DFT results

Q: What does DFT-HSE06 give for the point defect Ga_Ge (site 1 of 3) in Ni₂Pt₃Ti₅Ge₅ in C2 (1 out of 10)?
A: The calculated widest band gap in the vicinity of the Fermi level is 0.905 eV and the calculated gap between the highest occupied and lowest unoccupied levels is 0.000 eV.